Simulation summary

DFT-LDA run on NiCu (P3m1), P = 8 GPa finished: volume per atom = 10.1 A^3/atom
TPSS run on Zr2Mo3WO16 (P1), biaxially strained by +1% in the (001) plane, cell otherwise fixed finished: calculated VBM–CBM gap = 3.08 eV